{"compound": "Ac2 I3 O3 Y1", "space_group": "P2_1/m", "system": "spin-paired calculation", "method": "r2SCAN+rVV10", "V/N [Å^3/atom]": 26.5}